Simulation summary

Q: What does r²SCAN give for cubic SrLa3Ni (space group Pm-3m, No. 221)?
A: The magnetic moment per atom is 0.12 μB per atom.